We ran r2SCAN on the recoil ejection of HfBr from the surface of a-HfO₂ with OH at 6.7 per nm², then bromine-substituted (Br for OH, 1.7 per nm²) (whole HfBr group kicked along the outward surface normal, 5 Hf–O bonds to the surface, group's Hf atom 2.58 Å below the topmost atom, 1.19 nm² cell, 0 K) (remark: a learned potential made the glass) and found that its mean length of its Hf-O bonds to the surface before the kick is 2.14 Å, its Hf-Br bond length within the group before the kick is 2.61 Å, its total Bader charge of the group before recoil is 1.88 e, its atoms-in-molecules (AIM) charge on the kicked Hf before the impulse is 2.56 e and its pre-recoil average Bader net charge of the oxygen atoms bonded to it is -1.32 e.